WCl adsorbed on Si-terminated tetragonal WSi2(112) precovered with 12.1 Si per nm², 1.24 nm² cell
functional: rev-vdW-DF2
Bader net charge Q_ads: -0.17 e
work function change upon adsorption, ΔΦ: 0.08 eV
highest harmonic vibrational frequency of the adsorbate: 267 cm⁻¹

CH3 adsorbed on Al-terminated RuAl(100) precovered with 1.9 tmm per nm², 1.07 nm² cell, tmm: trimethylenemethane
functional: rev-vdW-DF2
Bader net charge Q_ads: -0.78 e
work function change upon adsorption, ΔΦ: 0.23 eV
highest harmonic vibrational frequency of the adsorbate: 2963 cm⁻¹